We ran r2SCAN on trigonal Ta5Mo4 (space group P-3m1) and found that its ε″ (interband, 3 eV) is 20 and its ε″ (interband, 5 eV) is 18.